{"compound": "the reaction Mo(C6H6)(CO)3* → Mo(C6H6)(CO)2* + CO* on Mo(110)", "method": "optB88-vdW//rev-vdW-DF2", "remark": "the same calculation in rev-vdW-DF2 missed its lab check; it probably has a faster way to split", "activation energy from the adsorbed reactant [eV]": 0.49, "E_a,app (from the gas-phase reactant) [eV]": -4.57}
{"compound": "CNC* → CN* + C* on Ni(111)", "method": "optB88-vdW//rev-vdW-DF2", "remark": "the same calculation in rev-vdW-DF2 missed its lab check", "activation energy from the adsorbed reactant [eV]": 0.58}
{"compound": "CH₃C(O)CCHC(CCH)CH(C)CH₂* dissociation into CH₂CH(C)C(CCH)CHC* and CH₃CO* on Ru(101̄5)", "method": "RPBE//rev-vdW-DF2", "activation energy from the adsorbed reactant [eV]": 0.63}
{"compound": "reaction Si(CH3)3(OC(CF3)(CHC(CF3)(O)))* → hfac* + Si(CH3)3* on Cu(111)", "system": "hfac: hexafluoroacetylacetonate", "method": "RPBE//rev-vdW-DF2", "remark": "the reactant is unbound in this method, so this means little", "activation energy from the adsorbed reactant [eV]": 1.62}
{"compound": "reaction of adsorbed MoO(NH)Cl₄ to form adsorbed MoO(HCl)NCl₃ at the molybdenum/nitrogen-terminated (001) face of beta-phase Mo₂N", "method": "r2SCAN+rVV10//rev-vdW-DF2", "remark": "the same calculation in rev-vdW-DF2 missed its lab check; the barrier may be too low, as DFT didn't follow the whole path", "activation energy from the adsorbed reactant [eV]": 1.51}
{"compound": "CHCCCHCHC* dissociation into CCHCHC* and CHC* on Rh(211)", "method": "rev-vdW-DF2", "remark": "this method missed its lab check", "activation energy from the adsorbed reactant [eV]": 1.06}
{"compound": "dissociation of adsorbed AlH(CH₃)₂Cl into adsorbed Al(CH₃)₂Cl and H on the Al/Rh-terminated RhAl(110) surface", "method": "r2SCAN+rVV10//rev-vdW-DF2", "remark": "the same calculation in rev-vdW-DF2 missed its lab check; a bond is so stretched that an adsorbate may be little more than its pieces; the top lies below the separated reactants or products", "activation energy from the adsorbed reactant [eV]": 0.00}
{"compound": "the reaction Al(CH3CH(CH2)CH3)(Cp)* → Al(Cp)* + CH3CH(CH2)CH3* on Al-terminated θ-CuAl2(001)", "method": "RPBE//rev-vdW-DF2", "remark": "a bond is so stretched that an adsorbate may be little more than its pieces; the path may not begin at the reactant's pose", "activation energy from the adsorbed reactant [eV]": 0.29}
{"compound": "formation of cyclo[CH₂CH₂CH₂CH₂CHCH]* and H* from cyclo[CH₂CH₂CH₂CH₂CH₂CH]* on the TiN(100) facet with N/Ti termination", "method": "r2SCAN+rVV10//rev-vdW-DF2", "remark": "the same calculation in rev-vdW-DF2 missed its lab check", "activation energy from the adsorbed reactant [eV]": 1.25}
{"compound": "the reaction CH* → C* + H* on Si-terminated C49-TiSi2(021) (axes a < c < b)", "method": "RPBE//rev-vdW-DF2", "activation energy from the adsorbed reactant [eV]": 1.57}
{"compound": "reaction Ni(iPr-amd)2* → Ni(CH3CH(CH3)NC(CH2)NCH(CH3)CH3)(iPr-amd)* + H* on Ni/Si-terminated NiSi(111) precovered with 2.6 H per nm²", "system": "1.54 nm² cell, iPr-amd: N,N'-diisopropylacetamidinate", "method": "rev-vdW-DF2", "remark": "this method missed its lab check on clean surfaces' barriers; the surface itself rearranges; the layer rearranges into a higher form than its reference, and a lower one may exist", "activation energy from the adsorbed reactant [eV]": 1.08}
{"compound": "NH₃* dissociation to NH₂* + H* over ε-TaN(101̄1) with N termination", "method": "optB88-vdW//rev-vdW-DF2", "remark": "the same calculation in rev-vdW-DF2 missed its lab check", "activation energy from the adsorbed reactant [eV]": 0.85, "E_a,app (from the gas-phase reactant) [eV]": -0.87}
{"compound": "dissociation of adsorbed SiF₃ into SiF₂* and F* on Si-terminated t-MoSi₂(112) (tetragonal)", "method": "RPBE//rev-vdW-DF2", "activation energy from the adsorbed reactant [eV]": 0.65}
{"compound": "the reaction cyclo[C(CH2CH3)(SiI3)CHCHCHCH]* → (EtCp)* + SiI3* on Si-terminated NiSi2(111)", "method": "rev-vdW-DF2", "remark": "this method missed its lab check", "activation energy from the adsorbed reactant [eV]": 0.81, "E_a,app (from the gas-phase reactant) [eV]": -0.27}
{"compound": "*Nb(CH₃)Cl₂ → *NbCl₂ + *CH₃ on the Si-terminated (101̄2) facet of NbSi₂", "method": "RPBE//rev-vdW-DF2", "remark": "the surface itself rearranges", "activation energy from the adsorbed reactant [eV]": 0.56}
{"compound": "decomposition SiN(CH₃)₂* → N(CH₃)₂* + Si* over Ni-terminated δ-Ni₂Si(100), indexed with b < a < c", "method": "RPBE//rev-vdW-DF2", "activation energy from the adsorbed reactant [eV]": 1.18}
{"compound": "reaction Al(C2H5)(Cp)* → Al(Cp)* + C2H5* on Al/Sc-terminated Al3Sc(111)", "method": "rev-vdW-DF2", "remark": "this method missed its lab check", "activation energy from the adsorbed reactant [eV]": 0.60}
{"compound": "OH* dissociation to H* and O* on the Co/Si-terminated CoSi(100) surface", "method": "r2SCAN+rVV10//rev-vdW-DF2", "remark": "the same calculation in rev-vdW-DF2 missed its lab check; the energy of spin polarization is rev-vdW-DF2's; the slab's lower magnetic state isn't used", "activation energy from the adsorbed reactant [eV]": 1.23}
{"compound": "elementary step SiCl₃F* → SiCl₃* + F* on the Si-terminated (011) surface of IrSi (axes b < a < c)", "method": "rev-vdW-DF2", "remark": "this method missed its lab check; the path may rise further; only an estimate, as no saddle converged; further bonds break past the saddle", "activation energy from the adsorbed reactant [eV]": 0.82, "E_a,app (from the gas-phase reactant) [eV]": 0.40}
{"compound": "reaction Ni(CO)4* → Ni(CO)3* + CO* on Al/Ni-terminated NiAl(110) precovered with 6.4 CO per nm²", "system": "surface cell area 0.94 nm²", "method": "RPBE//rev-vdW-DF2", "remark": "the reactant is unbound in this method, so this means little", "activation energy from the adsorbed reactant [eV]": 1.80}
{"compound": "O transfer from adsorbed cyclo[CH(O)CHCH₂CH₂CHCH] to the Ir(111) surface to form adsorbed chd", "system": "chd: 1,3-cyclohexadiene", "method": "RPBE//rev-vdW-DF2", "activation energy from the adsorbed reactant [eV]": 1.07}
{"compound": "*SiHF₂ → *SiHF + *F on TaSi₂(101̄2) (Si-terminated)", "method": "rev-vdW-DF2", "remark": "this method missed its lab check; the surface itself rearranges", "activation energy from the adsorbed reactant [eV]": 0.25}
{"compound": "dissociation of adsorbed CH₃O into adsorbed CH₃ and O on the Si/Ti-terminated Ti₅Si₃(0001) surface", "method": "RPBE//rev-vdW-DF2", "remark": "its magnetic state may differ from rev-vdW-DF2's; the program warned about an electronic state", "activation energy from the adsorbed reactant [eV]": 0.97}